Computed values

formula, symmetry, system, method, remark, result
"rearranged form of fluorinated monoclinic HfO2(-111), with F, after replacing 1.5 O per nm² by 2 F each", -, "reaction O(surface) + 2 HF(g) → 2 F(surface) + H2O(g), 1.31 nm² cell", r²SCAN+rVV10, "not checked against measurements; a rebuilt layer, which a real surface needn't reach", ΔE_r averaged over coverage from 0 to this value -1.32 eV; mean ΔE_rxn from 0.8 nm⁻² up to this coverage -1.33 eV
YAG (yttrium aluminum garnet), "Ia-3d, cubic", zinc interstitial defect, r2SCAN, -, Bader charge of the Zn atom in charge state +2 1.26 e; Bader charge of the Zn atom in charge state +1 0.74 e; Bader charge of the Zn atom in charge state 0 0.07 e
a Ga dangling bond (backed by three N) with added Cl near the interface of SiO2 on the polar faces of GaN, -, "0.7 Å into the GaN from interface 1, the Ga face, (0001), of GaN against SiO2", r2SCAN, one site in one model; one charge is only metastable; a lower structure may be missing; the passivant also bonds to other atoms; the same calculation in HSE06 missed its lab check, defect transition level (+1/0) above E_V of GaN -0.31 eV
uncovered (110) face of molybdenum, -, "surface Mo atom (bonded to 10 Mo, and to C of the adsorbate; level with the adsorbate-free surface's top heavy atom; one of 2 alike) beside intact adsorbed aniline, coverage 0.89 per nm²", r²SCAN on r²SCAN+rVV10 geometries, -, Mo Bader charge (ground state) 0.10 e; Bader charge of Mo with the core hole (hole charge included) -0.35 e; range of initial-state Mo 3d5/2 core-level shifts among like atoms (max − min) 0.12 eV
Rh(acac)(CO)2 adsorbed on Rh(111) precovered with 5.7 NH per nm², -, "1.57 nm² cell, acac: acetylacetonate", optB88-vdW//rev-vdW-DF2, the same calculation in rev-vdW-DF2 missed its lab check on clean surfaces, "adsorption energy, with more negative values meaning stronger binding -2.53 eV; change in adsorbate binding energy from the clean surface (positive = weakened, negative = strengthened) 0.74 eV"
clean (0001) facet of Ru, -, "H2O adsorbed on a full inhibitor layer of butylamine (bound by BuNH2 → C4H10N* + ½ H2; 2.5 per nm²), 1.57 nm² cell", transition-state theory on rev-vdW-DF2//r²SCAN+rVV10, r2SCAN+rVV10 missed its lab check on layers' densities and losses, k_B T² d ln k_des/dT for molecular desorption at 250 °C 0.50 eV; base-10 logarithm of the rate constant for desorption of the intact molecule in s⁻¹ at 150 °C 9.0; base-10 logarithm of the rate constant for desorption of the intact molecule in s⁻¹ at 250 °C 10.2; base-10 logarithm of the rate constant for desorption of the intact molecule in s⁻¹ at 350 °C 11.0; base-10 logarithm of the rate constant for desorption of the intact molecule in s⁻¹ at 450 °C 11.5
"hydroxylated β-Ga2O3(010), with 5.8 terminal OH and 5.8 bridging OH per nm², after adsorbing 2.9 HCl per nm²", -, "removal of one surface atom as H2O(g), 1.37 nm² cell", RPBE//r²SCAN+rVV10, not checked against measurements; an upper bound, "minimum removal energy over the sites sampled, any ligands coming from the surface -0.13 eV"
"MeSO3H adsorbed on TiN(111), with a full layer of O in the places of the next N", -, "coverage 1.08 per nm², intact", vdW-DF2, "not checked against measurements; an idealized termination; at best metastable, as a reacted form is lower in r2SCAN+rVV10; a bond of the surface opens", E_ad (negative values indicate attraction to the surface) -1.33 eV
polar orthorhombic (Pca21) HfO2 with Ce on 6.25% of the cation sites, -, "(111) film at +3% biaxial strain, one quasi-random Hf30Ce2O64 cell, lowest unconstrained path found for polarization reversal in 32 formula units", LDA, not checked against measurements, ferroelectric switching barrier 18.2 meV per formula unit
alpha-quartz silicon dioxide, "P3_221, trigonal", "arsenic substituting for silicon, charge 0, spin 1/2, about C2 symmetry, nucleus: Si with 4 O at 1.61 to 1.63 Å, 3.13 Å from the atom with the most spin, mean of 2 alike", HSE06, this charge is never the stable one, net unpaired spin inside the atomic Voronoi polyhedron 0.002 electrons; d-projected spin magnetization within the atom's PAW sphere 0.001 electrons
amorphous oxide with a metal composition of In:Ga:Zn = 5:1:3, -, "O atom (bonded to 2 In and 1 Ga at 1.91 to 2.15 Å), defect-free, quenched sample 3", LAK on r²SCAN geometries, such values missed their lab check; a learned potential made the glass, ¹⁷O quadrupole coupling C_Q (eQV_zz/h) 4.89 MHz
oxygen vacancy in low-density amorphous InGaZnO4 (5.53 g/cm³), -, mean over sites, DD-PBE0 + transition-state theory with r²SCAN prefactors, a learned potential made the glass; not checked against measurements; in r2SCAN it would probably ionise first at most sites; a larger cell would probably lower r2SCAN's barrier at most sites, "log10 of the vacancy hop rate (s⁻¹), lowest-barrier hop, charge state 0, 100 °C -11.9; log10 of the vacancy hop rate (s⁻¹), lowest-barrier hop, charge state 0, 250 °C -4.5; log10 of the vacancy hop rate (s⁻¹), lowest-barrier hop, charge state 0, 400 °C -0.4"
clean (100) surface of silicon with p(2×2) ordering of buckled dimers, -, "Si atom (in H8NSi3; bonded to 2 H and N, and to Si of the surface) of reacted trisilylamine (split into H8NSi3 (on Si) and H (on Si)), coverage 0.85 per nm²", r²SCAN+rVV10, other products may be lower, bonded Si–H distance 1.49 Å; bonded Si–N distance 1.76 Å; Si–Si bond distance to the substrate surface 2.33 Å; height above the topmost non-hydrogen atom of the adsorbate-free surface 1.9 Å
SiO2 on 4H-SiC(11-20), -, Si atom (bonded to 3 O at 1.62 to 1.63 Å and 1 Si at 2.46 Å; 1.3 Å from the defect's centre; 4.5 Å into the amorphous SiO2 from the interface) at an O vacancy (charge 0; 4.0 Å into the amorphous SiO2 from the interface) in a stack, PBEsol ΔSCF on HSE06 geometries, atoms' shifts narrowly missed their lab check; one small model of the interface; the frozen core made Si's shifts 12% too large in test molecules, "ΔBE (Si 2p, same atom, with defect minus without) -0.60 eV; Si 2p initial-state shift referenced to the same atom without the defect -0.13 eV; final-state component of the Si 2p CLS vs. the same atom in the defect-free cell -0.47 eV"
amorphous In-Ga-Zn oxide (In:Ga:Zn = 1:1:2), -, "Ga atom (bonded to 4 O; 3.76 Å from the defect) at an O vacancy holding one H (charge +1; as H on metal; the missing O was bonded to 1 In, 1 Ga and 2 Zn; nearest metals Zn at 1.9 Å, Zn at 1.9 Å, In at 2.3 Å, Ga at 2.9 Å and Ga at 3.6 Å)", HSE06 on r²SCAN geometries, such values missed their lab check; a learned potential made the glass, gallium-71 quadrupolar coupling C_Q -12.5 MHz
fluorinated α-Al2O3 (0001) surface with an F coverage of 15.3 nm⁻², -, "reaction Al(OH)* + 2 F* → Al vacancy + AlF2(OH)(g) at a top Al atom (originally bonded to 3 O and 3 F), 1.37 nm² cell", HSE06-D3(BJ)//r²SCAN+rVV10, not checked against measurements, etch product desorption energy 4.81 eV
free-standing (100) slab of tetragonal (P42/nmc) ZrO2 with 8 cation layers, -, "indexed on a 3.6 × 3.6 × 5.2 Å cell, with 3 HCl taken up on each face per 37 Å² cell", PBEsol on r²SCAN+rVV10 geometries, "not checked against measurements; rough, as the bare film leaves this phase", total-energy change on adsorption per HCl added to the pristine slab (negative if stabilizing) -1.270 eV
antipolar orthorhombic (Pbca) ZrO2 with Ce on 6.25% of the cation sites, -, "clamped to the polar phase's (111) plane at -2% biaxial strain, in its own lowest orientation, one quasi-random Zr30Ce2O64 cell", LDA, not checked against measurements, ΔE vs. polar Pca21 film -10.2 meV per formula unit
surface reaction SiCl2F2* → SiClF2* + Cl* on the Si-terminated MnP-type RhSi(011) surface (axes b < a < c), -, -, optB88-vdW//rev-vdW-DF2, the same calculation in rev-vdW-DF2 missed its lab check, activation barrier relative to the adsorbed reactant 0.81 eV; transition-state energy relative to the gas-phase reactant 0.33 eV
"decomposition SiCl2* → SiCl* + Cl* over Ni-terminated δ-Ni2Si(100), indexed with b < a < c", -, -, rev-vdW-DF2, -, "transition-state Si–Cl bond length for the bond being broken 2.75 Å; transition-state imaginary-mode wavenumber with immobile slab atoms, sign dropped 68 1/cm; Q_ads^TS (Bader, net) -0.07 e; change in forward activation energy on including zero-point energy -0.01 eV"
S at the Σ5 (310)[001] symmetric tilt grain boundary in fcc Cu, -, one solute atom per 0.81 nm², PBEsol, the same calculation in r2SCAN missed its lab check, solute segregation energy to the lowest-energy site from a substitutional site in bulk Cu (negative if bound) -0.93 eV
dissociation of adsorbed CpH into adsorbed Cp and H on Al/Ni-terminated NiAl(110), -, -, harmonic transition-state theory on RPBE//rev-vdW-DF2, -, "log10(k_rev/s⁻¹) at 300 °C, per site at unit coverages 9.3; reactive sticking coefficient at 300 °C (log10) -11.1"
N_O + H near the a-Al2O3/bixbyite-In2O3(001) interface, -, 2.5 Å into the bixbyite In2O3 from interface 1, r2SCAN, one site in one model; not checked against measurements, binding energy (positive if bound) relative to interstitial H 7.3 Å into the bixbyite In2O3 (Fermi level at mid-gap of bixbyite In2O3) 0.74 eV; binding energy (positive if bound) relative to interstitial H 7.3 Å into the bixbyite In2O3 (Fermi level at the CBM of bixbyite In2O3) 1.07 eV
α-gallium(III) nitride, -, "copper substituting for gallium, charge -1, 1 unpaired electron, no free-carrier scattering, 1e20 defects/cm³, averaged over directions", HSE06 (partly with r²SCAN force constants) + T-matrix and Boltzmann transport, the same calculation in r2SCAN missed its lab check on dopants that give free carriers; leaves out scattering by the defect's spin or reorientation, "κ_L (300 K, defect mass perturbation only) 235 W/(m K)"
V_O+NH near the interface of amorphous Al2O3 on amorphous InGaZn4O7, -, 0.1 Å into the amorphous Al2O3 from interface 1, r2SCAN, one site in one model; this method missed its lab check, "length of the N-H bond, charge +2 1.018 Å; harmonic N–H stretching wavenumber in charge state +2 3426 1/cm; anharmonically corrected N-H stretching frequency, q = +2 3264 1/cm; harmonic N–²H stretching frequency, charge state +2 2503 1/cm; anharmonic stretch wavenumber of the N-D bond, charge +2 2417 1/cm"
FeSi-type ZrSb, -, r2SCAN structure, PBEsol, -, ballistic conductance per unit area across the (001) plane 0.399 ×10¹⁵ S/m²; ballistic conductance per unit area across the (110) plane 0.389 ×10¹⁵ S/m²; ballistic conductance per unit area across the (111) plane 0.400 ×10¹⁵ S/m²
gaseous SnFI2, -, name: fluorodiiodotin, ωB97M-V//ωB97X-D3(BJ), -, weight of I-centered 5p orbitals in the vertical-ionization hole orbital 44 %; weight of Sn-centered 5p orbitals in the vertical-ionization hole orbital 24 %; weight of Sn-centered 5s orbitals in the vertical-ionization hole orbital 23 %; weight of F-centered 2p orbitals in the vertical-ionization hole orbital 5 %; hole-orbital RMS radius (vertical ionisation) 2.4 Å
"free-standing Hf0.5Zr0.5O2 slab (parent phase: monoclinic P21/c, orientation: (001), cation layers: 2)", -, "Hf and Zr in alternate planes, with 2 × (O replaced by 2 F) on each face per 27 Å² cell", one-shot HSE06 on r²SCAN+rVV10 orbitals and geometries, not checked against measurements, "specific surface energy (mean of both faces, relative to the crystal and free HF and H2O at 0 K) -0.98 J/m^2; relative energy ΔE with the bulk m-phase (P21/c) and isolated HF and H2O at 0 K as reference states -813.4 meV per cation; E_rel of the parent crystal (reference: bulk monoclinic P21/c) 0.1 meV per cation; formation energy of the F-substituted slab from the clean slab and HF with loss of H2O, per O replaced by 2 F (negative if favourable) -2.284 eV; ionization energy shift with respect to the bare film (referenced to the bulk band edge, average of both faces) 2.41 eV"
regular Si-Si bond with added H and Cl near the interface of SiO2 on Si(001) (model 2), -, 1.9 Å into the Si from interface 1, r2SCAN, one site in one model; shallow levels aren't counted, stable charge state throughout the Si band gap 0.00 e
hybrid organosilica glass (SiCOH) with CH2 substituted for one in four bridging oxygens (simulation cell Si32C16O48H32), -, "one Kr atom, at one cell's bottleneck, in a ring of 11 Si, 3 C and 8 O atoms, centred 0.95 Å from the nearest atom of the undisturbed glass, closest contact Kr to H 2.43 Å, at the transition state", r²SCAN+rVV10, the glass is a bond-switching model, net charge on the Kr atom by Bader partitioning 0.01 e; maximum atomic displacement of the glass 1.98 Å; strain energy stored in the glass 0.82 eV
orthorhombic V2Al5Ge5, "Cmcm, orthorhombic", "r2SCAN structure, axes a < c < b", r²SCAN + spin-orbit coupling + Boltzmann transport with a constant relaxation time, the same calculation in r2SCAN missed its lab check on Hall coefficients for a constant mean free path; the mean Hall coefficient's sign depends on the scattering that is assumed, "ordinary R_H at 295 K (H ∥ a, low-field limit, negative if electron-like) 0.665 ×10⁻¹⁰ m³/C; normal Hall coefficient at 295 K (low field along b, negative for n-type conduction) 0.350 ×10⁻¹⁰ m³/C; 295 K low-field ordinary Hall coefficient (B along c, electrons negative, holes positive) 6.85 ×10⁻¹⁰ m³/C; ordinary ⟨R_H⟩ (295 K, B → 0, orientation average) 2.62 ×10⁻¹⁰ m³/C"
tetragonal niobium trialuminide, "I4/mmm, tetragonal", "aluminum atoms randomly occupying niobium lattice sites, D022 structure, 12.0 per 100 lattice sites, or 48% of the Nb sites", PBEsol, "a cell changed shape, which a film might not allow", "g(E_F), electronic density of states per atom at the Fermi level 0.37 states/(eV atom)"